Computed values

Crystal, Space group, Theory, Remark, Result
MnSbTe, P3m1, rVV10, -, cell volume per atom 25.5 Å³/atom
Ta2WVS8, P-6m2, rVV10, doubtful, mean density of states in a window of roughly ±0.4 eV centred on E_F 0.437 states/eV per atom